Computed values

- orthorhombic NaYSeTe in #24, +0.8% equibiaxial strain in (001): DFT (PBEsol) ε(0) 14.0
- trigonal In3AlN3As in #156: PET-OMat-S (machine-learned potential) (remark: without LO-TO splitting) highest Γ-point phonon frequency 666 cm^-1
- tetragonal V5TaIr2 in #115: TM (remark: doubtful: the cell isn't fully relaxed) formation energy from the elements -0.46 eV per atom
- monoclinic Sr6Te3S2Se in #5: r2SCAN meta-GGA theoretical density 4.391 g/cm3, ⟨d_NN⟩ 3.105 Å, length of lattice vector a 7.885 Å, b 13.64 Å, cell length c 7.823 Å, cell angle beta (conventional cell) 109.0 °